First-principles data

HSE06 on r2SCAN+rVV10 geometries run on tetragonal (P42/nmc) ZrO2 with Y on 6.25% of the cation sites and Nb on 6.25% of the cation sites, stress-free, one quasi-random Zr28Y2Nb2O64 cell (remark: not checked against measurements) finished: ΔE_HOMO relative to the polar Pca2_1 phase, aligned at the anions = -0.17 eV, ΔE_CBM vs polar Pca21 phase (anion alignment) = 0.00 eV
HSE06 on r2SCAN+rVV10 geometries run on B-doped tetragonal (P42/nmc) Hf₀.₅Zr₀.₅O₂ with B on 12.5% of cation sites and compensating vacancies on 3.12% of O sites, zero stress, one Hf₁₄Zr₁₄B₄O₆₂ special quasirandom structure (SQS) (remark: not checked against measurements; the tetragonal cell is distorted, and is tetragonal only on average) finished: ΔE_HOMO relative to the polar Pca2_1 phase, aligned at the anions = -0.01 eV, ΔE_CBM vs polar Pca21 phase (anion alignment) = -0.50 eV
HSE06 on r2SCAN+rVV10 geometries run on Bi-doped monoclinic HfO₂ (P21/c) with Bi on 12.5% of cation sites and charge-compensating vacancies on 3.12% of O sites, zero stress, one Hf₂₈Bi₄O₆₂ special quasirandom structure (SQS) (remark: not checked against measurements) finished: ΔE_HOMO relative to the polar Pca2_1 phase, aligned at the anions = 0.18 eV, ΔE_CBM vs polar Pca21 phase (anion alignment) = 0.14 eV
HSE06 on r2SCAN+rVV10 geometries run on antipolar orthorhombic (Pbca) ZrO2 with Gd on 6.25% of the cation sites and F on 3.12% of the anion sites, stress-free, one quasi-random Zr30Gd2O62F2 cell (remark: not checked against measurements; 4f levels left out) finished: ΔE_HOMO relative to the polar Pca2_1 phase, aligned at the anions = -0.12 eV, ΔE_CBM vs polar Pca21 phase (anion alignment) = -0.20 eV
HSE06 on r2SCAN+rVV10 geometries run on ZrO₂ (tetragonal, P42/nmc) with [La] = 6.25% of cation sites, compensating [V_O] = 1.56% of O sites and the dopants filling consecutive cation planes normal to the FE-phase b axis one by one, σ = 0, Zr₃₀La₂O₆₃ supercell (remark: not checked against measurements) finished: ΔE_HOMO relative to the polar Pca2_1 phase, aligned at the anions = -0.06 eV, ΔE_CBM vs polar Pca21 phase (anion alignment) = 0.49 eV
HSE06 on r2SCAN+rVV10 geometries run on monoclinic P21/c ZrO₂ with 12.5% of the cation sites substituted by Mo and 6.25% left vacant for charge compensation, zero stress, one Zr₂₆Mo₄O₆₄ special quasirandom structure (SQS) (remark: not checked against measurements) finished: ΔE_HOMO relative to the polar Pca2_1 phase, aligned at the anions = 0.01 eV, ΔE_CBM vs polar Pca21 phase (anion alignment) = -0.49 eV
HSE06 on r2SCAN+rVV10 geometries run on Be-substituted Pbca ZrO₂ (antipolar orthorhombic), Be/(all cations) = 9.38%, compensating O vacancy site fraction = 4.69%, zero stress, one Zr₂₉Be₃O₆₁ special quasirandom structure (SQS) (remark: not checked against measurements; a more distorted form of the stress-free polar phase is lower) finished: ΔE_HOMO relative to the polar Pca2_1 phase, aligned at the anions = -0.10 eV, ΔE_CBM vs polar Pca21 phase (anion alignment) = -0.12 eV
HSE06 on r2SCAN+rVV10 geometries run on Bi-doped tetragonal (P42/nmc) ZrO₂ with Bi on 18.8% of cation sites and compensating vacancies on 4.69% of O sites, zero stress, one Zr₂₆Bi₆O₆₁ special quasirandom structure (SQS) (remark: not checked against measurements; a more distorted form of the stress-free polar phase is lower) finished: ΔE_HOMO relative to the polar Pca2_1 phase, aligned at the anions = 0.13 eV, ΔE_CBM vs polar Pca21 phase (anion alignment) = 0.65 eV
HSE06 on r2SCAN+rVV10 geometries run on P21/c-phase ZrO₂ with 12.5% of cation sites La, 6.25% of cation sites Ti and 3.12% of O sites vacant to compensate charge, zero stress, one Zr₂₆La₄Ti₂O₆₂ special quasirandom structure (SQS) (remark: not checked against measurements; the polar phase is strongly distorted) finished: ΔE_HOMO relative to the polar Pca2_1 phase, aligned at the anions = 0.08 eV, ΔE_CBM vs polar Pca21 phase (anion alignment) = 0.18 eV
HSE06 on r2SCAN+rVV10 geometries run on Sb-substituted Pbca Hf₀.₅Zr₀.₅O₂ (antipolar orthorhombic), Sb/(all cations) = 6.25%, compensating O vacancy site fraction = 1.56%, zero stress, one Hf₁₅Zr₁₅Sb₂O₆₃ special quasirandom structure (SQS) (remark: not checked against measurements) finished: ΔE_HOMO relative to the polar Pca2_1 phase, aligned at the anions = 0.04 eV, ΔE_CBM vs polar Pca21 phase (anion alignment) = -0.08 eV
HSE06 on r2SCAN+rVV10 geometries run on tetragonal (P42/nmc) ZrO2 with La on 3.12% of the cation sites and F on 1.56% of the anion sites, stress-free, one quasi-random Zr31LaO63F cell (remark: not checked against measurements) finished: ΔE_HOMO relative to the polar Pca2_1 phase, aligned at the anions = -0.12 eV, ΔE_CBM vs polar Pca21 phase (anion alignment) = 0.00 eV
HSE06 on r2SCAN+rVV10 geometries run on Ba-substituted Pbca ZrO₂ (antipolar orthorhombic), Ba/(all cations) = 6.25%, compensating O vacancy site fraction = 3.12%, zero stress, one Zr₃₀Ba₂O₆₂ special quasirandom structure (SQS) (remark: not checked against measurements) finished: ΔE_HOMO relative to the polar Pca2_1 phase, aligned at the anions = -0.10 eV, ΔE_CBM vs polar Pca21 phase (anion alignment) = 0.00 eV
HSE06 on r2SCAN+rVV10 geometries run on La-substituted Pbca ZrO₂ (antipolar orthorhombic), La/(all cations) = 12.5%, compensating O vacancy site fraction = 3.12%, zero stress, one Zr₂₈La₄O₆₂ special quasirandom structure (SQS) (remark: not checked against measurements; the polar phase is strongly distorted) finished: ΔE_HOMO relative to the polar Pca2_1 phase, aligned at the anions = -0.01 eV, ΔE_CBM vs polar Pca21 phase (anion alignment) = -0.02 eV
HSE06 on r2SCAN+rVV10 geometries run on Mg-doped tetragonal (P42/nmc) Hf₀.₅Zr₀.₅O₂ with Mg on 9.38% of cation sites and compensating vacancies on 4.69% of O sites, zero stress, one Zr₁₅Hf₁₄Mg₃O₆₁ special quasirandom structure (SQS) (remark: not checked against measurements) finished: ΔE_HOMO relative to the polar Pca2_1 phase, aligned at the anions = -0.14 eV, ΔE_CBM vs polar Pca21 phase (anion alignment) = 0.12 eV
HSE06 on r2SCAN+rVV10 geometries run on monoclinic (P21/c) HfO2 with La on 3.12% of the cation sites, Gd on 3.12% of the cation sites and compensating vacancies on 1.56% of the O sites, stress-free, one quasi-random Hf30LaGdO63 cell (remark: not checked against measurements; 4f levels left out) finished: ΔE_HOMO relative to the polar Pca2_1 phase, aligned at the anions = 0.03 eV, ΔE_CBM vs polar Pca21 phase (anion alignment) = 0.09 eV
HSE06 on r2SCAN+rVV10 geometries run on centrosymmetric orthorhombic HfO₂ (Pbcn), cell relaxed to zero stress (remark: not checked against measurements) finished: ΔE_HOMO relative to the polar Pca2_1 phase, aligned at the anions = -0.39 eV, ΔE_CBM vs polar Pca21 phase (anion alignment) = 0.00 eV
HSE06 on r2SCAN+rVV10 geometries run on tetragonal (P42/nmc) Hf0.5Zr0.5O2 with In on 3.12% of the cation sites and Ta on 3.12% of the cation sites, stress-free, one quasi-random Hf15Zr15InTaO64 cell (remark: not checked against measurements) finished: ΔE_HOMO relative to the polar Pca2_1 phase, aligned at the anions = -0.15 eV, ΔE_CBM vs polar Pca21 phase (anion alignment) = 0.11 eV
HSE06 on r2SCAN+rVV10 geometries run on antipolar orthorhombic (Pbca) HfO2 with Al on 6.25% of the cation sites and compensating vacancies on 1.56% of the O sites, with the dopants filling adjacent cation planes in turn, normal to the polar phase's c axis, σ = 0, Hf₃₀Al₂O₆₃ supercell (remark: not checked against measurements) finished: ΔE_HOMO relative to the polar Pca2_1 phase, aligned at the anions = -0.08 eV, ΔE_CBM vs polar Pca21 phase (anion alignment) = 0.00 eV
HSE06 on r2SCAN+rVV10 geometries run on Ga-doped tetragonal (P42/nmc) Hf₀.₅Zr₀.₅O₂ with Ga on 18.8% of cation sites and compensating vacancies on 4.69% of O sites, zero stress, one Hf₁₃Zr₁₃Ga₆O₆₁ special quasirandom structure (SQS) (remark: not checked against measurements; the tetragonal cell is distorted, and is tetragonal only on average) finished: ΔE_HOMO relative to the polar Pca2_1 phase, aligned at the anions = -0.05 eV, ΔE_CBM vs polar Pca21 phase (anion alignment) = 0.08 eV
HSE06 on r2SCAN+rVV10 geometries run on tetragonal (P42/nmc) Hf₀.₅Zr₀.₅O₂ doped with 9.38 at.% Si (cation basis), zero stress, one Zr₁₅Hf₁₄Si₃O₆₄ special quasirandom structure (SQS) (remark: not checked against measurements; the tetragonal cell is distorted, and is tetragonal only on average) finished: ΔE_HOMO relative to the polar Pca2_1 phase, aligned at the anions = -0.14 eV, ΔE_CBM vs polar Pca21 phase (anion alignment) = 0.20 eV
HSE06 on r2SCAN+rVV10 geometries run on yttrium- and scandium-doped HfO₂ in the nonpolar Pbcn o-phase (3.12% and 3.12% of cation sites, respectively) with a compensating oxygen deficiency of 1.56% of the O sites, zero stress, one Hf₃₀YScO₆₃ special quasirandom structure (SQS) (remark: not checked against measurements) finished: ΔE_HOMO relative to the polar Pca2_1 phase, aligned at the anions = -0.36 eV, ΔE_CBM vs polar Pca21 phase (anion alignment) = 0.02 eV
HSE06 on r2SCAN+rVV10 geometries run on tetragonal (P42/nmc) Hf0.5Zr0.5O2 with Sr on 9.38% of the cation sites and compensating vacancies on 4.69% of the O sites, stress-free, one quasi-random Zr15Hf14Sr3O61 cell (remark: not checked against measurements; the tetragonal cell is distorted, and is tetragonal only on average; nearer to cubic than to tetragonal) finished: ΔE_HOMO relative to the polar Pca2_1 phase, aligned at the anions = 0.01 eV, ΔE_CBM vs polar Pca21 phase (anion alignment) = 0.28 eV
HSE06 on r2SCAN+rVV10 geometries run on Yb-doped tetragonal (P42/nmc) ZrO₂ with Yb on 18.8% of cation sites and compensating vacancies on 4.69% of O sites, zero stress, one Zr₂₆Yb₆O₆₁ special quasirandom structure (SQS) (remark: not checked against measurements; the polar phase is strongly distorted; nearer to cubic than to tetragonal; 4f levels left out) finished: ΔE_HOMO relative to the polar Pca2_1 phase, aligned at the anions = 0.02 eV, ΔE_CBM vs polar Pca21 phase (anion alignment) = 0.30 eV
HSE06 on r2SCAN+rVV10 geometries run on Hf₀.₅Zr₀.₅O₂ in the tetragonal P42/nmc phase with 3.12% yttrium and 3.12% tantalum substitution on the cation sublattice, zero stress, one Hf₁₅Zr₁₅YTaO₆₄ special quasirandom structure (SQS) (remark: not checked against measurements) finished: ΔE_HOMO relative to the polar Pca2_1 phase, aligned at the anions = -0.17 eV, ΔE_CBM vs polar Pca21 phase (anion alignment) = 0.08 eV
HSE06 on r2SCAN+rVV10 geometries run on Sn-substituted Hf₀.₅Zr₀.₅O₂ (monoclinic, P21/c) with a Sn cation fraction of 6.25%, zero stress, one Hf₁₅Zr₁₅Sn₂O₆₄ special quasirandom structure (SQS) (remark: not checked against measurements) finished: ΔE_HOMO relative to the polar Pca2_1 phase, aligned at the anions = 0.03 eV, ΔE_CBM vs polar Pca21 phase (anion alignment) = -0.19 eV
HSE06 on r2SCAN+rVV10 geometries run on ZrO₂:N in the monoclinic P21/c phase, N on 6.25% of the anion sublattice, compensating V_O on 3.12% of sites, σ = 0, Zr₃₂O₅₈N₄ supercell (remark: not checked against measurements; the polar phase is strongly distorted; a more distorted form of the stress-free polar phase is lower) finished: ΔE_HOMO relative to the polar Pca2_1 phase, aligned at the anions = -0.02 eV, ΔE_CBM vs polar Pca21 phase (anion alignment) = -0.10 eV
HSE06 on r2SCAN+rVV10 geometries run on tetragonal (P42/nmc) ZrO2 with Ti on 12.5% of the cation sites, stress-free, one quasi-random Zr28Ti4O64 cell (remark: not checked against measurements) finished: ΔE_HOMO relative to the polar Pca2_1 phase, aligned at the anions = -0.11 eV, ΔE_CBM vs polar Pca21 phase (anion alignment) = 0.12 eV
HSE06 on r2SCAN+rVV10 geometries run on P21/c-phase Hf₀.₅Zr₀.₅O₂ with 12.5% of cation sites Al, 6.25% of cation sites Ce and 3.12% of O sites vacant to compensate charge, zero stress, one Hf₁₃Zr₁₃Al₄Ce₂O₆₂ special quasirandom structure (SQS) (remark: not checked against measurements) finished: ΔE_HOMO relative to the polar Pca2_1 phase, aligned at the anions = -0.02 eV, ΔE_CBM vs polar Pca21 phase (anion alignment) = 0.18 eV
HSE06 on r2SCAN+rVV10 geometries run on tetragonal HfO₂ (P42/nmc) doped with nitrogen on 3.12% of the anion sites, charge-balanced by oxygen vacancies on 1.56% of the O sites, σ = 0, Hf₃₂O₆₁N₂ supercell (remark: not checked against measurements; the tetragonal cell is distorted, and is tetragonal only on average) finished: ΔE_HOMO relative to the polar Pca2_1 phase, aligned at the anions = 0.15 eV, ΔE_CBM vs polar Pca21 phase (anion alignment) = 0.75 eV
HSE06 on r2SCAN+rVV10 geometries run on La/Al co-doped HfO₂ (6.25/6.25 cat.%, antipolar o-phase, Pbca) with 3.12% of its O sites vacant for charge balance, zero stress, one Hf₂₈La₂Al₂O₆₂ special quasirandom structure (SQS) (remark: not checked against measurements; the polar phase is strongly distorted) finished: ΔE_HOMO relative to the polar Pca2_1 phase, aligned at the anions = -0.02 eV, ΔE_CBM vs polar Pca21 phase (anion alignment) = 0.32 eV
HSE06 on r2SCAN+rVV10 geometries run on antipolar orthorhombic (Pbca) Hf0.5Zr0.5O2 with La on 3.12% of the cation sites and Ta on 3.12% of the cation sites, stress-free, one quasi-random Hf15Zr15LaTaO64 cell (remark: not checked against measurements) finished: ΔE_HOMO relative to the polar Pca2_1 phase, aligned at the anions = -0.04 eV, ΔE_CBM vs polar Pca21 phase (anion alignment) = -0.07 eV
HSE06 on r2SCAN+rVV10 geometries run on La/Gd co-doped ZrO₂ (6.25/6.25 cat.%, antipolar o-phase, Pbca) with 3.12% of its O sites vacant for charge balance, zero stress, one Zr₂₈La₂Gd₂O₆₂ special quasirandom structure (SQS) (remark: not checked against measurements; the polar phase is strongly distorted; 4f levels left out) finished: ΔE_HOMO relative to the polar Pca2_1 phase, aligned at the anions = -0.10 eV, ΔE_CBM vs polar Pca21 phase (anion alignment) = 0.08 eV